* NbRhSe4 [Pmn21]: r²SCAN+rVV10 ΔH_f -0.8 eV atom⁻¹
* Ca2Ni4PdAs3 [P-4m2]: r2SCAN ΔH_f -0.6 eV atom⁻¹
* Cs2Mg(SeO3)2 [R-3m]: r2SCAN ΔH_f -1.7 eV atom⁻¹
* Ca3Ni8Sn [R3m]: r2SCAN ΔH_f -0.1 eV atom⁻¹
* Co3Ni12Rh [P4/mmm]: r2SCAN ΔH_f 0.0 eV atom⁻¹
* Li4FeSiO6 [C2]: r²SCAN+U ΔH_f -2.3 eV atom⁻¹
* Tl2AgCuS2 [Ibam]: r²SCAN+rVV10 ΔH_f -0.3 eV atom⁻¹
* HfCo2Zn [P4/mmm]: r2SCAN ΔH_f -0.2 eV atom⁻¹
* La3Ga2Si2 [C2/m]: r2SCAN ΔH_f -0.8 eV atom⁻¹
* C28H46Li2N4 [P-1]: r²SCAN+rVV10 ΔH_f -0.1 eV atom⁻¹
* Cm2Tc2O7 [Fd-3m]: r2SCAN ΔH_f -2.6 eV atom⁻¹
* Y4RuAl [C2/c]: r2SCAN ΔH_f -0.3 eV atom⁻¹